With r2SCAN, we obtain for a (010)-oriented NaCdSb surface (Pnma, No. 62) (11.8 Å thick) a surface energy of 0.4 J/m2. Calculations on a (110)-oriented Ti2AgIn surface (P4mm, No. 99) (7.0 Å thick) with revPBE yield a work function of 3.8 eV. Calculations on HfTi2Nb3N6 (Pmm2) with LDA yield a density of states within about 0.4 eV of the Fermi level of 0.412 states/eV per atom. With r2SCAN, we obtain for a (11-20)-oriented CdZnSeTe surface (R3m, No. 160) (4.3 Å thick) a mean distance to the nearest neighbour of 2.485 Å, a distance between the film's outermost nuclei of 2.634 Å and a shortest distance between two atoms of 2.395 Å. Calculations on HfVO4 (P2_1, No. 4) with r2SCAN yield a lattice constant a of 4.915 Å, a lattice constant b of 5.012 Å and a lattice constant c of 5.115 Å. With HSE06@PBE, we obtain for YTaBr7Cl (P1, No. 1) a computed band gap of 2.8 eV. Calculations on the (11-20) surface of MgZnO2 (R-3m) (9.1 Å film) with SevenNet-l3i5+D3(BJ) (machine-learned potential) yield a surface energy of 2.1 J/m2. Calculations on a sheet of BN (Fmm2) (2 layers) with LDA yield a computed band gap of 3.9 eV. In the lab, BN (hexagonal, P63/mmc) shows a band gap of 5.9 eV (monolayer, 298 K, approximate value). With PBEsol, we obtain for a neutral Zr vacancy in ZrTi2N3 (I4/mmm, No. 139) (supercell of 30 atoms) a mean outward shift of the defect site's first shell of neighbours of 0.065 Å and a largest shift of a host atom of 0.130 Å. With PBE, we obtain for MnCrGe2 (Fm-3m, No. 225) a density of states within about 0.2 eV of the Fermi level of 0.385 states/eV per atom, a mean Fermi velocity of 4.648 10⁵ m/s, a spin polarisation near the Fermi level of -40.14 % and a largest spin moment on one atom of 2.792 μB. With SCAN, we obtain for a Ga dopant on a Ge site in GeSiO4 (Cmmm, No. 65) (1-in-4 replacement) a computed widest gap near the Fermi level of 3.480 eV and a computed gap between filled and empty levels of 0.000 eV. Calculations on a Ga dopant on an Al site in RuCuAl2 (P4/mmm, No. 123) (1-in-16 replacement) with r2SCAN yield a density of states within about 0.4 eV of the Fermi level of 0.275 states/eV per atom.